Task: estimate the GGA-PBEsol result for tetragonal AuLi₂NaI₄ in I4̄2m.
Answer: stiffness matrix element C13 16.50 GPa, stiffness matrix element C33 19.57 GPa, stiffness matrix element C44 5.77 GPa, Voigt-Reuss-Hill Poisson ratio ν_VRH 0.406, polycrystalline longitudinal elastic wave velocity v_l 2.243 km/s and polycrystalline shear wave velocity 0.891 km/s

Task: estimate the r²SCAN result for monoclinic In₂SSe₂ in Cm.
Answer: lattice parameter a 7.095 Å, unit-cell edge length b 12.22 Å, lattice constant c 4.107 Å, density 4.801 g cm⁻³, average nearest-neighbor distance ⟨d_NN⟩ 2.494 Å and average distance from Se to its 3 nearest neighbors 2.638 Å

Q: What does HSE give for cubic Al₆CuRh in Fm3̄m?
A: The computed band gap E_g is 0.00 eV.

Q: What does TPSSh give for orthorhombic Bi₂S₂Se in Immm?
A: The computed band gap E_g is 1.31 eV.

Task: estimate the GGA-PBEsol result for PdAg2F6 in P-31m (remark: without LO-TO splitting).
Answer: top zone-centre optical mode 518 1/cm

Q: What does SCAN+rVV10 give for tetragonal Al₂AgZr in P4/mmm (in the ZrCuAl₂ lattice)?
A: The density of states N(E) averaged over approximately E_F ± 0.2 eV is 0.375 states/eV per atom and the ⟨v_F⟩ is 6.102 10⁵ m/s.

Q: What does DFT-LDA give for orthorhombic Ir₃Ru in Pmmm?
A: The density of states N(E) averaged over approximately E_F ± 0.2 eV is 0.911 states/eV per atom.

Q: What does DFT-LDA give for monoclinic Bi₃GaSe₃Te₃ in Pm?
A: The computed minimum direct band gap is 0.464 eV.

Task: estimate the HSE06+D3(BJ) result for trigonal TiHf₂S₃Se₃ in P3m1.
Answer: computed minimum direct band gap 1.131 eV

Task: estimate the Stillinger-Weber (force field) result for rhombohedral Zn₅S₂SeTe₂ in R3m (+1.5% axial strain in the [11̄00] direction).
Answer: E_strain 1.945 meV/atom and uniaxial stress σ (positive in tension) 1.716 GPa

Q: What does r²SCAN give for trigonal Pt₂Pd₃Mg in P3̄m1 (in the MgPd₃Ag₂ lattice) (remark: without LO-TO splitting)?
A: The top zone-centre optical mode is 243 1/cm.

Task: estimate the rVV10 result for Te3Se5O18 in R3.
Answer: B_0 42 GPa

Q: What does GGA-PBEsol give for hexagonal CdBaOPo in P6₃mc (+2.25% isotropic strain within the (101̄0) plane)?
A: The atomic volume is 29.3 Å³/atom.

Q: What does r2SCAN+rVV10 give for rhombohedral SnGeMoSiO₆ in R3?
A: The total magnetic moment per atom is 0.20 μ_B/atom.

Q: What does GGA-PBEsol give for tetragonal CuRu₄Nb₃ in I4/mmm (ε_biax = -3.6% in the (001) plane, all other strains zero)?
A: The density of states N(E) averaged over approximately E_F ± 0.2 eV is 0.333 states/eV per atom, the E_strain is 73.62 meV/atom and the mean in-plane stress (negative in compression) is -24.03 GPa.

Q: What does HSEsol give for tetragonal Al₂In in I4/mmm?
A: The computed band gap E_g is 0.00 eV.